First-principles data

Calculations on Al$_2$RbKS$_4$ (space group Pm, #6) with SG4 (remark: doubtful: the cell and its end members may not have kept one structure) yield a mixing enthalpy with respect to Ama2 RbAlS$_2$ and Ama2 KAlS$_2$ of 0.530 meV atom⁻¹.